[harmonic transition-state theory on r2SCAN+rVV10//rev-vdW-DF2] the reaction cyclo[C(CHC)CHCCHCHCH]* → cyclo[C(CHC)CCCHCHCH]* + H* on Ru(0001) (remark: the same calculation in rev-vdW-DF2 missed its lab check on barriers): log10(k1/s⁻¹), forward step, T = 200 °C = 4.7, log10(k1/s⁻¹), forward step, T = 300 °C = 6.3, log10(k1/s⁻¹), forward step, T = 400 °C = 7.4, base-10 logarithm of the per-site reverse rate constant in s⁻¹ at 300 °C and unit coverages = 7.0